DFT results

SiGe (space group F-43m) doped with 7.3×10²⁰ cm⁻³ P occupying 3.12% of the Ge sublattice, ordered alloy supercell, periodic charge-neutral doping, pristine r2SCAN lattice constants, SOC not included by r²SCAN (remark: not checked against measurements) -> Fermi energy referenced to the CBM (RBA, dopant-free host, same electron density) 0.234 eV, N(EF) of the undoped host with rigid bands filled to the same electron concentration 4.9e+21 per eV per cm³
monoclinic hafnium dioxide (P21/c, no. 14), point defect Hf_i, N↑ − N↓ equivalent to 1 μB at q = +1 and 0 μB at q = 0, higher-lying local minimum at q = 0 by HISS (remark: such values missed their lab check) -> vertical emission energy for radiative electron capture at charge state +1 0.20 eV, vertical excitation energy from the defect level to the CBM, initial charge state 0 1.72 eV
clean (0001) surface of ruthenium, tetrakis(ethylmethylamido)hafnium adsorbed on a full inhibitor layer of acetylacetone (enol) (bound by Hacac → C5H7O2* + ½ H2; 2.5 per nm²), less one molecule per cell,, in-plane cell area 1.57 nm² by transition-state theory on optB88-vdW//r2SCAN+rVV10 (remark: not checked against measurements; with estimated vibrations) -> Ea(molecular desorption, 250 °C) in the Arrhenius rate law 1.35 eV, log10 of the molecular desorption rate constant in s⁻¹ at 150 °C 4.4, log10 of the molecular desorption rate constant in s⁻¹ at 250 °C 7.5, log10 of the molecular desorption rate constant in s⁻¹ at 350 °C 9.5
C6H6* → cyclo[CCHCHCHCHCH]* + H* on the Rh(111) surface by RPBE//rev-vdW-DF2 (remark: not checked against measurements) -> ΔE_rxn (species adsorbed separately) 0.70 eV
gaseous HfCp(NH2)3, name: triamido(cyclopentadienyl)hafnium by binary-encounter-Bethe (BEB) theory on Hartree-Fock orbitals with an ωB97M-V threshold (remark: not checked against measurements; Hartree-Fock's electronic state may differ from DFT's) -> maximum of the total ionization cross section σ_ion(E) for electron collisions 22.6 Å², peak position of the electron-impact ionization cross section 75 eV
the reaction Ta(NH)F* → TaF* + NH* on N-terminated ε-TaN(10-11) by rev-vdW-DF2 (remark: this method missed its lab check; the saddle has no imaginary mode on a rigid slab) -> activation barrier relative to the adsorbed reactant 0.72 eV
the reaction NH* → H* + N* on Al-terminated γ-TiAl(110) by rev-vdW-DF2 (remark: this method missed its lab check) -> activation barrier relative to the adsorbed reactant 0.95 eV
C1 Lu1 Rh3 (Pm-3m, no. 221), geometry optimized at the r²SCAN level by LAK -> G/A (ballistic) across (001) 0.0809 ×10¹⁵ S/m², G/A (ballistic) across (110) 0.0713 ×10¹⁵ S/m², G/A (ballistic) across (111) 0.0714 ×10¹⁵ S/m²